Calculated properties

Q: What does r²SCAN+rVV10 give for the reaction O-H* + MoCl5 → O-MoCl4* + HCl at a full inhibitor layer of butanoic acid (bound by nPrCOOH + OH* → C4H7O2* + H2O; 3.4 per nm²) on amorphous SiO2 with 4.1 OH per nm² (1.45 nm² cell) (remark: an unconfirmed saddle; one patch of a glass that a learned potential made; the slab has a lower form)?
A: The r‡(H–Cl) for the reacting atoms is 1.46 angstrom, the r‡(Mo–O) for the reacting atoms is 2.06 angstrom, the r‡(O–H) for the reacting atoms is 1.32 angstrom and the r‡(Mo–Cl) for the reacting atoms is 2.69 angstrom.